Calculated properties

When tetragonal PdSO4 (palladium sulfate) (space group P42/m, No. 84) is calculated with r2SCAN meta-GGA, the bulk modulus is 34 GPa.

When orthorhombic KYCdSe3 (space group Cmcm, No. 63) is calculated with r2SCAN+rVV10, the electron DOS mass mde is 0.36 mₑ, the conduction-band effective DOS at 300 K is 5.5e+18 per cm³, the energy separation to the next conduction band is 0.26 eV, the effective hole mass is 1.1 mₑ, the valence band DOS mass is 1.8 mₑ and the hole effective density of states (Nv) at 300 K is 5.9e+19 per cm³.

When hexagonal DyMnO3 (dysprosium manganite) (space group P63cm, No. 185) is calculated with r2SCAN+U, the shortest Mn–O bond length is 1.87 Å and the shortest Dy–O bond length is 2.27 Å.

When orthorhombic V5MnFe6 (space group Cmmm, No. 65) is calculated with r2SCAN meta-GGA, the average Bader volume per V atom is 10.6 Å^3, the average Bader volume per Mn atom is 12.3 Å^3 and the average Bader volume per Fe atom is 14.2 Å^3.